DFT results

| compound | space group | system | functional | remark | electron affinity (EA) [eV] |
|---|---|---|---|---|---|
| Ga2BAs2Sb | Imm2 | (100) surface, 5.8 Å film | DFT-r2SCAN | - | 4.88 |
| Ga6Te5Se | Cm | sheet, 2 layers | r²SCAN+D3(BJ) | doubtful | 3.54 |